Simulation summary

GaIn₃Mg₄ in P4/mmm; r2SCAN+rVV10 (remark: doubtful: it includes the strain energy of another functional's geometry); formation energy from the elements: -0.14 eV/atom
CoVSi in F4̄3m; PBEsol; formation energy from the elements: -0.60 eV/atom
CuCs₅SbAs in R3m; HSE06; formation energy from the elements: -0.38 eV/atom
MgScAuPt in P4mm; PET-MAD-S 1.6 (machine-learned potential); formation energy from the elements: -0.95 eV/atom